the yttrium ruthenium silicide YRu<sub>3</sub>Si<sub>2</sub> (P6/mmm) (-2% equibiaxial strain in (10-10)) was studied in r²SCAN, where its E(ε) − E(0) equals 13.88 meV per atom and its mean in-plane stress σ<sub>∥</sub> (positive = tensile) equals -7.062 GPa.

Within PET-OMat-S+D3(BJ) (machine-learned potential), CsAlAsH (P3m1) (+2.4% biaxial strain in the (0001) plane, other dimensions held) is found to have an E(ε) − E(0) of 7.998 meV per atom and a mean in-plane stress σ<sub>∥</sub> (positive = tensile) of 2.050 GPa.

C<sub>6</sub>F<sub>4</sub>I<sub>2</sub> (P2<sub>1</sub>/c) (-1% equibiaxial strain in (001)) was studied in PET-MAD-S 1.6+D3(BJ) (machine-learned potential), where its E(ε) − E(0) equals 0.060 meV per atom and its mean in-plane stress σ<sub>∥</sub> (positive = tensile) equals 0.002 GPa.

Within SevenNet-l3i5 (machine-learned potential), BaLaCuS<sub>2</sub>Se (Cmcm) (+3% equibiaxial strain in (100)) is found to have an E(ε) − E(0) of 11.38 meV per atom and a mean in-plane stress σ<sub>∥</sub> (positive = tensile) of 2.155 GPa.

Within MACE-MPA-0 (machine-learned potential), Al4CO4 (Cmc21) (-0.5% uniaxial strain along [100]) is found to have an E(ε) − E(0) of 0.210 meV per atom and a uniaxial stress (tension positive) of -1.069 GPa.

In<sub>2</sub>HfSiO<sub>7</sub> (Cm) (+0.8% [001] uniaxial strain) was studied in PET-OMAD-S (machine-learned potential), where its E(ε) − E(0) equals 0.250 meV per atom and its uniaxial stress (tension positive) equals 0.781 GPa.

Within mBEEF, Ba6SiGeO2 (I-42m) (+3% uniaxial strain along [110]) is found to have an E(ε) − E(0) of 3.867 meV per atom and a uniaxial stress (tension positive) of 1.422 GPa.

Within r2SCAN+rVV10, the hafnium tin platinum selenide HfSnPt<sub>2</sub>Se<sub>8</sub> (P2/m) (+0.75% equibiaxial strain in (001)) is found to have an E(ε) − E(0) of 1.095 meV per atom and a mean in-plane stress σ<sub>∥</sub> (positive = tensile) of 1.016 GPa.

Sr<sub>2</sub>SiCN<sub>4</sub> (C2/m) (-1.6% equibiaxial strain in (001)) was studied in MACE-MPA-0 (machine-learned potential), where its E(ε) − E(0) equals 1.757 meV per atom and its mean in-plane stress σ<sub>∥</sub> (positive = tensile) equals -0.927 GPa.

Within EAM (force field), tetrataenite (FeNi) (+2.4% [001] uniaxial strain) is found to have an E(ε) − E(0) of 2.213 meV per atom and a uniaxial stress (tension positive) of 3.055 GPa.

Within EAM (force field), fluorite-type AuAl<sub>2</sub> (shear strain of +1.5% between the [001] and [110] directions) is found to have an E(ε) − E(0) of -0.502 meV per atom and a σ<sub>shear</sub> of -0.538 GPa.

the barium copper oxide BaCu<sub>2</sub>O<sub>2</sub> (I4<sub>1</sub>/amd) (+3% equibiaxial strain in (001)) was studied in CHGNet 0.3.0 (machine-learned potential), where its E(ε) − E(0) equals 7.090 meV per atom and its mean in-plane stress σ<sub>∥</sub> (positive = tensile) equals 2.006 GPa.

Within MACE-MPA-0 (machine-learned potential), H-type La<sub>2</sub>Si<sub>2</sub>O<sub>7</sub> (P-1) (+0.8% [010] uniaxial strain) is found to have an E(ε) − E(0) of 0.384 meV per atom and a uniaxial stress (tension positive) of 1.118 GPa.

L12 Pd<sub>3</sub>Sn (+1.5% equibiaxial strain in (111)) was studied in LDA, where its E(ε) − E(0) equals 6.625 meV per atom and its mean in-plane stress σ<sub>∥</sub> (positive = tensile) equals 4.433 GPa.

Within PET-MAD-S 1.6 (machine-learned potential), the Cu-Pt-Au compound Cu<sub>7</sub>PtAu (Imm2) (+0.8% equibiaxial strain in (100)) is found to have an E(ε) − E(0) of 1.150 meV per atom and a mean in-plane stress σ<sub>∥</sub> (positive = tensile) of 1.848 GPa.

Cd2SnPbPAs3 (P1) (+2% biaxial strain in the (001) plane) was studied in GGA-PBEsol, where its E(ε) − E(0) equals 4.145 meV per atom and its mean in-plane stress σ<sub>∥</sub> (positive = tensile) equals 1.217 GPa.

the Cd-In compound Cd<sub>3</sub>In (Pm-3m) (+1.6% equibiaxial strain in (001)) was studied in SevenNet-l3i5 (machine-learned potential), where its E(ε) − E(0) equals 0.481 meV per atom and its mean in-plane stress σ<sub>∥</sub> (positive = tensile) equals 0.208 GPa.

the Ba-Pb compound BaPb<sub>3</sub> (R-3m) (+2.25% [0001] uniaxial strain) was studied in r²SCAN (remark: doubtful), where its E(ε) − E(0) equals 2.723 meV per atom.

Within MACE-MPA-0 (machine-learned potential), Ca2Ir4InGe3 (P-4m2) (-2.4% uniaxial strain along [001]) is found to have an E(ε) − E(0) of 2.468 meV per atom and a uniaxial stress (tension positive) of -1.664 GPa.

ordered Zr<sub>0.5</sub>Ti<sub>0.5</sub>Te<sub>2</sub> (P2/m) (+1.2% equibiaxial strain in (100)) was studied in r2SCAN+D3(BJ), where its E(ε) − E(0) equals 2.365 meV per atom and its mean in-plane stress σ<sub>∥</sub> (positive = tensile) equals 1.144 GPa.

hexagonal-diamond Ge (P6<sub>3</sub>/mmc) (shear strain of +1.5% between the [0001] and [1-100] directions) was studied in r²SCAN, where its E(ε) − E(0) equals 0.719 meV per atom and its σ<sub>shear</sub> equals 0.663 GPa.

Within MACE-MPA-0 (machine-learned potential), the Ta-W-Mo compound TaWMo<sub>3</sub> (Cm) (-2.4% equibiaxial strain in (001)) is found to have an E(ε) − E(0) of 25.75 meV per atom and a mean in-plane stress σ<sub>∥</sub> (positive = tensile) of -11.01 GPa.

Within MACE-MPA-0 (machine-learned potential), Lu2NiIrAl4 (Amm2) (+1.5% (010) biaxial strain) is found to have an E(ε) − E(0) of 3.143 meV per atom and a mean in-plane stress σ<sub>∥</sub> (positive = tensile) of 1.848 GPa.

Ga<sub>6</sub>NP<sub>5</sub> (P3m1) (+1% biaxial strain in (0001), no Poisson relaxation) was studied in SCAN+rVV10, where its E(ε) − E(0) equals 3.115 meV per atom and its mean in-plane stress σ<sub>∥</sub> (positive = tensile) equals 2.111 GPa.